Computed values

a free-standing (101) film of 6 cation layers cut from rutile (P42/mnm) TiO2, 2×1 cell, with 7 H2O taken up on each face per 50 Å² cell by LDA on r2SCAN+rVV10 geometries (remark: not checked against measurements; these methods wrongly put other TiO2 phases below rutile) → energy relative to bulk rutile (P42/mnm) and isolated H2O at 0 K -418.7 meV per cation